[r²SCAN with semicore states] gallium zinc oxide (amorphous, 5 Ga per 1 Zn), O atom (bonded to 3 Ga and 1 Zn at 1.86 to 2.23 Å), defect-free, melt-quenched sample 3 (remark: such values missed their lab check; a learned potential made the glass): C_Q(¹⁷O) = 3.44 MHz
[r²SCAN with semicore states] indium gallium oxide (amorphous, 3 In per 1 Ga), O atom (bonded to 3 In at 2.04 to 2.21 Å), defect-free, melt-quenched sample 8 (remark: such values missed their lab check; a learned potential made the glass): C_Q(¹⁷O) = 5.14 MHz
[LAK on r²SCAN geometries] gallium zinc oxide (amorphous, 1 Ga per 2 Zn), O atom (bonded to 4 Zn; 3.35 Å from the defect) at interstitial H (charge +1; as a hydroxyl; nearest metals Zn at 2.3 Å, Zn at 2.5 Å, Ga at 2.6 Å, Zn at 2.8 Å and Ga at 2.9 Å) (remark: such values missed their lab check; a learned potential made the glass; includes a lasting rearrangement of the glass): C_Q(¹⁷O) = 2.28 MHz
[LAK on r²SCAN geometries] amorphous multicomponent oxide with In, Ga and Zn cations in a mole ratio of 1:3:2, O atom (bonded to 3 Ga and 1 Zn; 2.70 Å from the defect) at an O vacancy with one H 3.6 Å away (charge -1; as H on metal; the missing O was bonded to 1 Ga and 3 Zn; the metals nearest to the vacant site are Zn at 1.2 Å, Ga at 1.6 Å, Zn at 2.4 Å, Ga at 3.0 Å and Ga at 3.5 Å) (remark: such values missed their lab check; a learned potential made the glass; metals trap two of the electrons, and in HSE06 such forms are almost never as stable as charge +1): C_Q(¹⁷O) = 2.80 MHz
[HSE06 on r²SCAN geometries] indium zinc oxide (amorphous, 2 In per 1 Zn), O atom (bonded to 2 In and 2 Zn; 3.67 Å from the defect) at an O vacancy holding one H (charge +1; as H on metal; the missing O was bonded to 3 In and 1 Zn; nearest metals In at 2.3 Å, In at 2.4 Å, In at 2.4 Å, Zn at 2.7 Å and In at 2.9 Å) (remark: such values missed their lab check; a learned potential made the glass; the structure isn't a minimum in HSE06; includes a lasting rearrangement of the glass): C_Q(¹⁷O) = 2.65 MHz
[HSE06 on r²SCAN geometries] amorphous In-Zn oxide (In:Zn = 1:2), O atom (bonded to 4 Zn; 3.10 Å from the defect) at interstitial H (charge +1; as a hydroxyl; nearest metals Zn at 2.4 Å, Zn at 2.5 Å, Zn at 2.6 Å, Zn at 2.7 Å and In at 2.7 Å) (remark: such values missed their lab check; a learned potential made the glass): C_Q(¹⁷O) = -1.05 MHz
[LAK on r²SCAN geometries] indium gallium oxide (amorphous, 2 In per 1 Ga), O atom (bonded to 3 In and 1 Ga at 1.94 to 2.36 Å), defect-free, melt-quenched sample 4 (remark: such values missed their lab check; a learned potential made the glass): C_Q(¹⁷O) = 3.23 MHz
[LAK on r²SCAN geometries] amorphous In-Ga oxide (In:Ga = 1:1), O atom (bonded to 2 In and 2 Ga at 1.87 to 2.56 Å), defect-free, quenched sample 5 (remark: such values missed their lab check; a learned potential made the glass; the sign means little, as η is near 1): C_Q(¹⁷O) = -2.86 MHz
[r²SCAN with semicore states] amorphous multicomponent oxide with In, Ga and Zn cations in a mole ratio of 1:3:6, O atom (bonded to 2 Ga and 1 Zn at 1.83 to 1.88 Å), defect-free, melt-quenched sample 5 (remark: such values missed their lab check; a learned potential made the glass): C_Q(¹⁷O) = 5.39 MHz
[LAK on r²SCAN geometries] amorphous In-Ga-Zn oxide (In:Ga:Zn = 4:1:1), O atom (bonded to 3 In and 1 Ga at 1.86 to 2.43 Å), defect-free, quenched sample 6 (remark: such values missed their lab check; a learned potential made the glass; the sign means little, as η is near 1): C_Q(¹⁷O) = -2.52 MHz
[LAK on r²SCAN geometries] amorphous multicomponent oxide with In, Ga and Zn cations in a mole ratio of 3:2:1, O atom (bonded to 1 In and 2 Ga; 2.72 Å from the defect) at an O vacancy holding one H (charge -1; as H on metal; the missing O was bonded to 2 In and 1 Ga; nearest metals Ga at 1.7 Å, In at 1.8 Å, In at 2.2 Å, Ga at 3.1 Å and Ga at 3.4 Å) (remark: such values missed their lab check; a learned potential made the glass; it may ionize in a larger cell; metals trap two of the electrons, and in HSE06 such forms are almost never as stable as charge +1): C_Q(¹⁷O) = 5.23 MHz
[LAK on r²SCAN geometries] amorphous multicomponent oxide with In, Ga and Zn cations in a mole ratio of 1:2:1, O atom (bonded to 2 Ga and 1 Zn; 2.64 Å from the defect) at interstitial H (charge -1; as H on metal; nearest metals Ga at 1.6 Å, In at 2.1 Å, Zn at 2.9 Å, Zn at 3.4 Å and Zn at 3.4 Å) (remark: such values missed their lab check; a learned potential made the glass; usually not the lowest form at this charge; includes a lasting rearrangement of the glass): C_Q(¹⁷O) = 4.36 MHz
[LAK on r²SCAN geometries] amorphous multicomponent oxide with In, Ga and Zn cations in a mole ratio of 10:1:1, O atom (bonded to 4 In at 2.10 to 2.28 Å), defect-free, melt-quenched sample 7 (remark: such values missed their lab check; a learned potential made the glass): C_Q(¹⁷O) = 1.46 MHz
[LAK on r²SCAN geometries] a-InGaZnO₄ at a low density of 5.53 g/cm³, O atom (bonded to 1 In and 2 Ga; 3.09 Å from the defect) (the lower in coupling of 2 such) at an O vacancy with one H 2.7 Å away (charge -1; as H on metal; the missing O was bonded to 1 Ga and 2 Zn; the metals nearest to the vacant site are Ga at 1.4 Å, Zn at 1.8 Å, Ga at 2.9 Å, Zn at 3.4 Å and Ga at 3.7 Å) (remark: such values missed their lab check; a learned potential made the glass; metals trap two of the electrons, and in HSE06 such forms are almost never as stable as charge +1): C_Q(¹⁷O) = 4.78 MHz
[HSE06 on r²SCAN geometries] amorphous In-Ga-Zn oxide (In:Ga:Zn = 3:1:1), O atom (bonded to 3 In; 2.66 Å from the defect) at interstitial H (charge -1; as H on metal; nearest metals In at 1.9 Å, In at 2.2 Å, Ga at 2.8 Å, Zn at 2.9 Å and In at 2.9 Å) (remark: such values missed their lab check; a learned potential made the glass; usually not the lowest form at this charge): C_Q(¹⁷O) = 4.97 MHz
[r²SCAN with semicore states] amorphous In-Zn oxide (In:Zn = 5:1), O atom (bonded to 3 In and 1 Zn at 2.04 to 2.19 Å), defect-free, quenched sample 4 (remark: such values missed their lab check; a learned potential made the glass): C_Q(¹⁷O) = 2.16 MHz